DFT results

formula, space group, case, theory, remark, specific surface energy [J/m²], measured
Ni3In2Bi2, C2/m, "(110) surface plane, 7.9 Å thick layer", DFT (PBEsol), doubtful: it includes the strain energy of another functional's geometry, 1.2, -
Ta2NbGe6, C222, "(001) surface plane, 20.5 Å thick layer", r2SCAN meta-GGA, doubtful: it includes the strain energy of another functional's geometry, 1.9, -
W, Im-3m, "(111) surface plane, 4.6 Å thick layer", DFT (PBE), -, 3.5, W (Im-3m): mean surface energy 2.9 J/m² (crystal-vapour)
CuAl, R-3m, "(11-20) surface plane, 8.2 Å thick layer", r2SCAN meta-GGA, -, 1.3, -
TiGeCSi, P3m1, "(11-20) surface plane, 5.4 Å thick layer", MACE-MPA-0 (machine-learned potential), -, 1.3, -
WC-type MoN, -, "(11-20) surface plane, 8.6 Å thick layer", r2SCAN meta-GGA, doubtful: it includes the strain energy of another functional's geometry, 2.0, -
InGa4As5, R3m, "(11-20) surface, 6.1 Å film", r2SCAN meta-GGA, doubtful: it includes the strain energy of another functional's geometry, 0.7, -
ScAl2In3N6, C2/m, "(010) surface, 9.4 Å film", PET-MAD-S 1.6 (machine-learned potential), -, 2.3, -
In2AlAs2Sb, Imm2, "(100) surface plane, 4.3 Å thick layer", r2SCAN meta-GGA, -, 0.5, -
chalcopyrite AgInSe2, -, "(110) surface plane, 10.9 Å thick layer", LAK, doubtful: it includes the strain energy of another functional's geometry, 0.4, -
FeSi-type RuSi, -, "(001) surface plane, 4.7 Å thick layer", DFT (PBE), -, 2.0, -
tetrataenite (NiFe), -, "(110) surface plane, 8.9 Å thick layer", PET-OMat-S (machine-learned potential), -, 2.5, -